First-principles data

When YCuSn (space group P63mc) is calculated with phonons alone in r2SCAN, at 300 K, the mean free path of conduction electrons at 300 K with the r2SCAN meta-GGA is 33.5 nm.